product complex of the gas-phase silylation Cu(P(CH3)3)(acac) + SiH4 → Cu(P(CH3)3)(SiH3) + Hacac, singlet; Hacac: acetylacetone (enol), acac: acetylacetonate | ωB97X-D3(BJ) | length of the Cu–O bond that is cleaved in the reaction: 2.98 angstrom | Mayer bond order (MBO) of the Cu–O bond cleaved during the reaction: 0.00 | length of the H–Si bond that is cleaved in the reaction: 4.29 angstrom | Mayer bond order (MBO) of the H–Si bond cleaved during the reaction: 0.00 | Cu-Si internuclear distance for the bond formed in going from reactants to products: 2.30 angstrom | Mayer bond order of the Cu–Si bond formed in the reaction: 0.94
the gas-phase ligand exchange Cu(acac)2 + AlH(CH3)2 → CuH(acac) + Al(acac)(CH3)2, acac: acetylacetonate | ωB97X-D3(BJ) | distance between the Cu and O atoms of the reacting bond in the first reactant: 1.92 angstrom | Cu–O Mayer bond order in the first reactant (reacting bond): 1.16 | Hirshfeld charge of Cu in the first reactant: 0.65 e | reacting Al-H bond distance in reactant 2: 1.59 angstrom | MBO(Al–H) for the reacting bond in the second reactant: 0.94 | Hirshfeld charge on Al in the second reactant: 0.55 e
gaseous CuO2, name: copper dioxide | ωB97X-D3(BJ) (remark: a ground state's spin is unsure) | centre-to-ligand Cu–O distance: 1.738 angstrom | θ(O–Cu–O): 180 deg
gaseous Cu(hfac)(C2H4), hfac: hexafluoroacetylacetonato | PBE0-D3(BJ) | Cu-O bond length (central atom to ligand): 1.936 angstrom | Cu-C bond length (central atom to ligand): 1.973 angstrom | IAO partial charge of the central Cu atom: 0.92 e | q_Bader(Cu), central atom: 0.77 e
gaseous Cu(acac)2, acac: acetylacetonate | PBE0-D3(BJ) | Cu-O bond length (central atom to ligand): 1.911 angstrom | IAO partial charge of the central Cu atom: 1.28 e | net Bader charge on the Cu center: 1.25 e
gaseous Cu(OH)(Me-amd)⁺, triplet, cation of: (N,N'-dimethylacetamidinato)(hydroxo)copper | ωB97X-D3(BJ) (remark: a ground state's spin is unsure) | copper–oxygen distance: 1.742 angstrom | centre-to-ligand Cu–N distance: 2.015 angstrom | θ(N–Cu–N): 64 deg | min ∠N-Cu-O: 147 deg | ∠(N–Cu–O)_max: 148 deg
transition state of the gas-phase ligand exchange Cu(acac)2 + AlH3 → CuH(acac) + AlH2(acac), doublet path, step 1 of 2; acac: acetylacetonate | ωB97X-D3(BJ) | length of the Cu–O bond that is cleaved in the reaction: 1.96 angstrom | Mayer bond order (MBO) of the Cu–O bond cleaved during the reaction: 0.74 | length of the Al–H bond that is cleaved in the reaction: 1.66 angstrom | Mayer bond order (MBO) of the Al–H bond cleaved during the reaction: 0.69 | Cu-H internuclear distance for the bond formed in going from reactants to products: 1.89 angstrom | Mayer bond order of the Cu–H bond formed in the reaction: 0.30
the product complex of the gas-phase ligand exchange Cu(hfac)(vtms) + AlH3 → CuH(vtms) + AlH2(hfac), singlet; hfac: hexafluoroacetylacetonate, vtms: vinyltrimethylsilane, SiC5H12 | ωB97X-D3(BJ) | length of the Cu–O bond that is cleaved in the reaction: 3.40 angstrom | Mayer bond order (MBO) of the Cu–O bond cleaved during the reaction: 0.00 | length of the Al–H bond that is cleaved in the reaction: 1.82 angstrom | Mayer bond order (MBO) of the Al–H bond cleaved during the reaction: 0.46 | Cu-H internuclear distance for the bond formed in going from reactants to products: 1.62 angstrom | Mayer bond order of the Cu–H bond formed in the reaction: 0.42
gaseous Cu(acac)(CO), name: (acetylacetonato)(carbonyl)copper | ωB97X-D3(BJ) | centre-to-ligand Cu–O distance: 1.947 angstrom | centre-to-ligand Cu–C distance: 1.818 angstrom | min ∠C-Cu-O: 131 deg | ∠(C–Cu–O)_max: 132 deg | θ(O–Cu–O): 97 deg
the reactant complex of the gas-phase ligand exchange Cu(acac)2 + Zn(C2H5)2 → Cu(C2H5)(acac) + Zn(C2H5)(acac), doublet; acac: acetylacetonate | ωB97X-D3(BJ) | length of the Cu–O bond that is cleaved in the reaction: 1.92 angstrom | Mayer bond order (MBO) of the Cu–O bond cleaved during the reaction: 1.11 | length of the Zn–C bond that is cleaved in the reaction: 1.99 angstrom | Mayer bond order (MBO) of the Zn–C bond cleaved during the reaction: 0.96 | Cu-C internuclear distance for the bond formed in going from reactants to products: 4.19 angstrom | Mayer bond order of the Cu–C bond formed in the reaction: 0.00
reactant complex of the gas-phase ligand exchange Cu(hfac)(vtms) + AlH3 → CuH(vtms) + AlH2(hfac), singlet; hfac: hexafluoroacetylacetonate, vtms: vinyltrimethylsilane, SiC5H12 | ωB97X-D3(BJ) | length of the Cu–O bond that is cleaved in the reaction: 2.11 angstrom | Mayer bond order (MBO) of the Cu–O bond cleaved during the reaction: 0.45 | length of the Al–H bond that is cleaved in the reaction: 1.67 angstrom | Mayer bond order (MBO) of the Al–H bond cleaved during the reaction: 0.61 | Cu-H internuclear distance for the bond formed in going from reactants to products: 1.65 angstrom | Mayer bond order of the Cu–H bond formed in the reaction: 0.39
gaseous Cu(OH)(Me-amd), name: (N,N'-dimethylacetamidinato)(hydroxo)copper | ωB97X-D3(BJ) | copper–oxygen distance: 1.781 angstrom | centre-to-ligand Cu–N distance: 1.970 angstrom | θ(N–Cu–N): 67 deg | min ∠N-Cu-O: 145 deg | ∠(N–Cu–O)_max: 148 deg
gaseous Cu(OH) | PBE0-D3(BJ) | Cu-O bond length (central atom to ligand): 1.763 angstrom | IAO partial charge of the central Cu atom: 0.61 e | q_Bader(Cu), central atom: 0.56 e
gaseous CuO, name: copper monoxide | ωB97X-D3(BJ) | copper–oxygen distance: 1.769 angstrom
gaseous Cu(OH)(Me-amd)⁻, singlet, rearranged, anion of: (N,N'-dimethylacetamidinato)(hydroxo)copper | ωB97X-D3(BJ) | copper–oxygen distance: 1.842 angstrom | shortest d(Cu–N): 1.899 angstrom